First-principles data

DFT (PBEsol) predicts that interstitial N at the 1/2⟨111⟩ edge dislocation in Ta in Im-3m (Burgers vector 1/2⟨111⟩, line along ⟨112⟩, glide plane (110), one defect per 8.0 Å of line) has a distance between N and its closest neighboring atom in the bulk of 2.01 Å and a Löwdin partial charge of N in bulk material of -0.58 e.